Calculated properties

compound	space group	case	method	remark	result
bixbyite In2O3	Ia-3	Bi(In), charge +1, spin 1/2, on the In site with 6 O at a mean 2.19 Å, about C2 symmetry, nucleus: In with 6 O at 2.11 to 2.26 Å, 3.44 Å from the atom with the most spin, mean of 2 alike	HSE06	-	indium-115 quadrupole coupling constant eQV_zz/h 155 MHz; asymmetry of the EFG tensor 0.51; atomic spin population (Voronoi partitioning) -0.001 electrons; local s-channel spin population (PAW-sphere projection) -0.001 electrons; spin-up minus spin-down p occupation in the atom's PAW sphere -0.002 electrons
monoclinic HfO2	P2_1/c	Si(Hf)–Sn(Hf) pair, charge +1, spin 1/2, about C1 symmetry, nucleus: O with 4 Hf at 2.14 to 2.31 Å, 2.48 Å from the atom with the most spin	r2SCAN on HSE06 geometries	in a test radical the isotropic part was over 25% off the all-electron value	¹⁷O isotropic hyperfine coupling constant -17.9 MHz; uniaxial hyperfine constant b of the oxygen-17 nucleus (A∥ = a + 2b) -9.07 MHz
diffusive transport of germanium along the Σ5[001](310) symmetric tilt GB in molybdenum (bcc)	-	-	r2SCAN	this method missed its lab check	migration activation energy Em of interstitial(cy) Ge parallel to [001] 1.37 eV; migration activation energy Em of interstitial(cy) Ge parallel to [1-30] 1.37 eV
wurtzite AlN	P6_3mc	Si(Al)–Ti(Al) pair, charge +1, spin 1/2, about C1 symmetry, nucleus: Si with 4 N at 1.75 to 1.78 Å, part of the defect, 3.19 Å from the atom with the most spin	HSE06	-	atomic spin population (Voronoi partitioning) 0.007 electrons; local s-channel spin population (PAW-sphere projection) 0.002 electrons; spin-up minus spin-down p occupation in the atom's PAW sphere 0.003 electrons; d-projected spin magnetization within the atom's PAW sphere 0.001 electrons
Mo at the Ir/TiN coincidence phase boundary with (111) planes facing each other and Ti-terminated TiN	-	one solute atom per 1.02 nm², matched at 16:13 surface cells, rotated by 13.9°, TiN strained by 0.8% and 0.8%	RPBE	not checked against measurements; an idealized interface, with no sites tried inside the TiN	E_seg,min (from a bulk Ir substitutional site, negative if bound) 0.18 eV
h-BN	P6_3/mmc	C(N)–C(N) pair, at the measured lattice, charge +1, spin 1/2, about C2v symmetry, nucleus: B with 2 N at 1.42 to 1.44 Å and 1 C at 1.54 Å, 1.54 Å from the atom with the most spin, mean of 2 alike	HSE06	-	nuclear quadrupole coupling constant of ¹¹B 4.11 MHz; asymmetry of the EFG tensor 0.10; atomic spin population (Voronoi partitioning) 0.006 electrons; local s-channel spin population (PAW-sphere projection) -0.002 electrons; spin-up minus spin-down p occupation in the atom's PAW sphere -0.005 electrons
Co on Cu(111)-supported pseudomorphic bilayer Ni (one adatom)	-	-	transition-state theory on RPBE with PBEsol's prefactor	not checked against measurements; the added element's arrangement is assumed; only a scale, as the barrier is under 3 kT	hopping rate per path in the easiest direction at 250 °C 2.7e+11 s⁻¹; hopping rate per path in the easiest direction at 400 °C 4.7e+11 s⁻¹
Ga-Zn-O in the amorphous phase (Ga:Zn at. ratio 1:5)	-	Zn atom (bonded to 4 O at 1.90 to 1.98 Å), defect-free, quenched sample 6	HSE06 on r2SCAN geometries	such values missed their lab check; a learned potential made the glass	⁶⁷Zn NQCC (C_Q) -18.4 MHz
low quartz (SiO2)	-	B(Si)–Ga(Si) pair, in its lowest form at each charge	r2SCAN	not checked against measurements	relaxation volume in charge state -1 with the Fermi level at the valence band maximum -3.4 Å³; V_rel (q = -1, EF = CBM) -18.3 Å³
hydroxylated hexagonal La2O3(0001) (10.0 OH/nm²)	-	surface O atom (bonded to H and 2 La; donating an H bond to S; 0.1 Å below the adsorbate-free surface's top heavy atom; one of 2 alike) beside reacted H2S (split into SH (on La) and H (on O)), coverage 0.83 per nm²	PBEsol ΔSCF on r2SCAN+rVV10 geometries	its lab check passed, but had no case like this; one of several forms of this termination; the surface is metastable, as it has a lower form; the substrate's O line converged slowly; other products may be lower; a little less sure, as it converged slowly	O 1s CLS relative to the substrate component 1.33 eV
ZB GaAs	-	Ga(As)–O(As) pair, charge 0, spin 1/2, about C1 symmetry, nucleus: As with 4 Ga at 2.45 to 2.50 Å, 4.04 Å from the atom with the most spin	DD-PBE0 on HSE06 geometries	-	quadrupole coupling constant e²qQ/h of ⁷⁵As 17.6 MHz; atomic spin population (Voronoi partitioning) 0.060 electrons
clean TiN(100) surface	-	ordered monolayer of the alkyne C12H5F17 (R-C≡CH → RCC* + ½ H2, R = 1H,1H,2H,2H-perfluorodecyl)	BEEF-vdW on rev-vdW-DF2 geometries	not checked against measurements; a small difference, which magnifies errors	ΔE per added molecule (2.80 → 3.20 molecules/nm², ΔE < 0 favorable) -2.1 eV; ΔE per added molecule (3.20 → 3.74 molecules/nm², ΔE < 0 favorable) -0.8 eV
Na2Si2O5 in the amorphous state	-	reaction Na-O + H2 → Na-H + H-O of one molecule with one Na-O bond, at one 2.23 Å bond picked as typical, with the attacked Na bonded to 5 O, and the leaving O to 1 Si and 3 Na at angles of 97°, 97° and 134° to the bond	r2SCAN+rVV10	barely checked against measurements; a learned potential made the glass; other bonds change too; probably about 0.2 eV too low, to judge by coupled cluster on molecules; the search is unsure in glasses with a metal; the attacked bond doesn't fully break	transition state energy ETS (referenced to the free gas and pristine glass) 1.80 eV; reaction barrier measured from the molecule's most stable state beside the bond 1.96 eV
a-InGaZnO (In:Ga:Zn = 2:3:1)	-	O atom (neighbours Ga at 1.81 Å (which has 3 O), Zn at 1.95 Å (4 O), In at 2.14 Å (5 O); 1.96 Å from the defect) at an O vacancy holding one H (charge +1; as H on metal; the missing O was bonded to 1 In, 2 Ga and 1 Zn; nearest metals Ga at 1.8 Å, Zn at 2.2 Å, In at 2.4 Å, Ga at 3.1 Å and Zn at 3.5 Å)	r2SCAN	not checked against measurements; a learned potential made the glass; includes a lasting rearrangement of the glass; without the cell's charged background, about 0.2 eV higher per unit of positive charge; with the core hole its sign may differ	initial-state O 1s core-level binding energy shift relative to the O average in the defect-free film -0.19 eV; initial-state contribution to the O 1s binding energy shift, referenced to the same atom with no defect present 0.38 eV
bare Si(111), with adatoms and rest atoms (2×2)	-	one impact of a neutral 25 eV Ar atom, incident along the normal, on a line that passes 1.28 Å from Si 1.3 Å below the top and 1.35 Å from Si 1.8 Å below the top, slab at 0 K, depths below the host's highest atom, negative above it	r2SCAN molecular dynamics	one trajectory, not a mean	slab kinetic energy at 330.2 fs 4.47 eV; slab kinetic energy at 540.2 fs 4.61 eV
SiO2 on the polar faces of GaN	-	Ga atom (bonded to 3 N at 1.91 to 1.93 Å and 1 Cl at 2.46 Å; bonded to the added Cl; 0.8 Å into the GaN from the interface at the Ga face (0001) of GaN) at a Ga dangling bond (backed by three N) with added Cl (charge 0; 0.1 Å into the amorphous SiO2 from the interface at the Ga face (0001) of GaN) in a stack	PBEsol ΔSCF on HSE06 geometries	atoms' shifts narrowly missed their lab check; one small model of the interface	ΔBE (Ga 2p, same atom, with defect minus without) 1.13 eV; Ga 2p chemical shift due to initial-state effects, relative to the same atom in the defect-free system 1.06 eV; final-state (screening) contribution to the Ga 2p binding energy shift relative to the same atom in the defect-free structure 0.07 eV
a-InGaZnO (In:Ga:Zn = 5:1:6)	-	O atom (bonded to 2 In and 2 Zn at 2.02 to 2.30 Å), defect-free, quenched sample 5	r2SCAN	such values missed their lab check; a learned potential made the glass	¹⁷O quadrupolar coupling constant C_Q -2.59 MHz; asymmetry ηQ of the quadrupole coupling tensor 0.24
amorphous InGaZnO4 with 6.9 OH per nm²	-	band of the skeletal bend at Si bonded to four O (mixed with the skeletal bend at O bonded to C and Si; the lower in wavenumber of 2 such; 5 modes per cell) at the reacting site after the step O-H* + Si(OEt)4 → O-Si(OEt)3* + EtOH, 1.2 nm² cell	rev-vdW-DF2	not checked against measurements; one small patch, and a learned potential made the glass; the product may have lower forms; less sure, as it couples to atoms that were held	out-of-plane IR intensity per cell 19 km/mol
cubic GaP	-	Ni(Ga), net spin 2 μB at charge -1 and 1 μB at charge -2	HSE06 + one-dimensional multiphonon theory	other routes probably dominate; such values missed their lab check badly, and real capture can be far faster	electron capture cross section by direct multiphonon emission at room temperature for the defect in charge state -1 1.4e-21 cm²; electron capture cross section by direct multiphonon emission at 150 K for the defect in charge state -1 2.3e-23 cm²; electron capture cross section by direct multiphonon emission at 450 K for the defect in charge state -1 2.1e-20 cm²; electron trapping coefficient at room temperature via direct multiphonon emission, trap charge state -1 prior to capture 2.7e-14 cm³/s; activation energy of the electron capture cross-section near 300 K, charge state -1 0.17 eV
zinc-blende ZnS(110) bearing a full H2S layer (one per top Zn) that is one-third dissociated to SH and H	-	reaction S-H* + Si2Cl6 → S-Si(SiCl3)Cl2* + HCl (first ligand exchange; SiCl3 = trichlorosilyl), 1.22 nm² cell	r2SCAN+rVV10	not checked against measurements; the reference surface relaxed to a lower form	E_ads before reaction (negative = bound) -0.49 eV; energy of reaction between isolated reactants and isolated products -0.08 eV; reaction energy for the lowest-energy site found, between separated reactants and separated products -0.23 eV; energy change from separated reactants to products still adsorbed on the surface -0.40 eV; E_des of the gaseous product 0.32 eV
4H-SiC	-	Mg(Si)–P(C) pair, 4H polytype, charge +1, spin 1, on the quasi-cubic site of C and the quasi-cubic site of Si, about Cs symmetry	r2SCAN on HSE06 geometries	-	net spin magnetization summed over all C sites 1.70 electrons; net spin magnetization summed over all Mg sites 0.09 electrons; net spin magnetization summed over all P sites 0.12 electrons; net spin magnetization summed over all Si sites 0.09 electrons
an N vacancy near the interface of Al2SiO5 on GaN(0001)	-	4.1 Å into the GaN from interface 1, the Ga face, (0001), of GaN against Al2SiO5, at a site bonded to 4 Ga	HSE06	one site in one model	net spin magnetic moment in charge state -1 0.00 μB; R_min(Ga-Ga) across the vacancy (charge -1) 2.65 angstrom
a-InGaZnO (In:Ga:Zn = 1:2:1)	-	In atom (bonded to 4 O; to 5 O without the defect; 3.11 Å from the defect) at interstitial H (charge -1; as a hydroxyl; nearest metals Ga at 2.4 Å, Ga at 2.5 Å, In at 3.1 Å, Ga at 3.3 Å and Ga at 3.3 Å)	HSE06 on r2SCAN geometries	such values missed their lab check, which had only other elements; a learned potential made the glass; metals trap two of the electrons, and in HSE06 such forms are almost never as stable as charge +1; includes a lasting rearrangement of the glass	quadrupole coupling constant C_Q of ¹¹⁵In 371 MHz
In-Ga-O in the amorphous phase (In:Ga at. ratio 1:5)	-	Ga atom (with a share of the trapped electrons; neighbours O at 1.87, 1.88 and 1.92 Å; nearest metal Ga at 2.41 Å; 2.88 Å from the defect) at interstitial H (charge -1; as a hydroxyl; nearest metals Ga at 2.6 Å, Ga at 2.7 Å, Ga at 2.8 Å, Ga at 2.9 Å and Ga at 3.0 Å)	HSE06 on r2SCAN geometries	such values missed their lab check; a learned potential made the glass; metals trap two of the electrons, and in HSE06 such forms are almost never as stable as charge +1; includes a lasting rearrangement of the glass	⁷¹Ga QCC (C_Q) -22.7 MHz; asymmetry ηQ of the quadrupole coupling tensor 0.56
TiSi2O6 in the amorphous state	-	reaction Si-O + H2O → Si-OH + H-O of one molecule with one Si-O bond, mean over 3 typical bonds	rev-vdW-DF2 on r2SCAN+rVV10 geometries	barely checked against measurements; a learned potential made the glass; probably about 0.2 eV too low, to judge by coupled cluster on molecules; the search is unsure in glasses with a metal; at some sites the attacked bond doesn't fully break; at some sites a higher saddle may lie on the way; at some sites it includes the molecule's move from another atom, where it may react more easily	reaction barrier measured from the molecule's most stable state beside the bond 1.63 eV
additional germanium atom in the amorphous Zr2Al2O7 matrix	-	charge +2, mean over cells	r2SCAN	a learned potential made the glass	Bader charge of germanium (Ge) at the saddle point of the diffusion hop 1.28 e; total magnetic moment at the transition state of migration 0.0 μB; distance from Ge to its nearest atom at the transition state of migration 1.88 angstrom; E_strain of the glass (transition state of migration) 4.27 eV
amorphous Si42C10O64 cell representing H-free SiOC with 9 at.% C	-	reaction Si-O + H2S → Si-SH + H-O of one molecule with one Si-O bond, at one 1.68 Å bond picked for a low transition state, with the attacked Si bonded to 3 O and 1 C, and the leaving O to 2 Si at an angle of 125° to the bond	r2SCAN+rVV10	this method missed its lab check on reaction energies; the glass is a bond-switching model	ΔE_rxn (vs. free molecule + empty glass, negative = favourable) -0.77 eV
aqueous cleavage of the Ti-N bond of Ti(OOH)(OH)2-NHTi(OH)3 (a cluster model of titanium nitride in peroxide) by H3PO4	-	3 further explicit waters, etchant at 1 mol/L, a path on which the metal first binds the new group	PBE0-D3(BJ)/SMD//B3LYP-D4	this method missed its lab check; the change with temperature is unreliable; the metal has fewer neighbors than in many solids, so may react far more easily than its film; the metal may hold too few waters; ωB97M-V's barriers on metals are below measured ones; forms with a further bridge, which can be much lower, were left out	base-10 logarithm of the per-bond Eyring rate in s⁻¹ at 80 °C and an etchant concentration of 1 mol L⁻¹ 7.9; base-10 logarithm of the per-bond Eyring rate in s⁻¹ at 160 °C and an etchant concentration of 1 mol L⁻¹ 8.7
monoclinic ZrO2	P21/c	F on O's site next to Nb on Zr's site, charge +1, spin 1/2, on the O site with 3 Zr at a mean 2.09 Å, about C1 symmetry, nucleus: O with 1 Nb at 1.99 Å and 2 Zr at 2.11 to 2.18 Å, 1.99 Å from the atom with the most spin	HSE06	-	¹⁷O A-tensor eigenvalue of smallest magnitude -1.64 MHz; intermediate-magnitude principal value of the ¹⁷O hyperfine tensor 5.11 MHz; largest-magnitude principal value of the ¹⁷O hyperfine tensor 5.83 MHz; core correction A1c to the ¹⁷O Fermi-contact hyperfine coupling 0.11 MHz
RuAl Σ3 (111)[1-10] symmetric tilt grain boundary (CsCl-type structure)	-	pulled along its normal at 0 K with the lateral lattice held, 28-site bicrystal 4.2 Å across at its narrowest with boundaries 12 Å apart, 450 eV cutoff, strain counted from the clean bicrystal's length, tension positive	r2SCAN	-	normal component of stress at 16.5% extension 28.6 GPa
gaseous RuH(C6H6)Br	-	-	ωB97X-D3(BJ)	-	electric dipole moment 6.44 D
WC	P-6m2	interstitial Os	optB86b-vdW on r2SCAN geometries	not checked against measurements	solution energy of Os relative to bulk Os 11.80 eV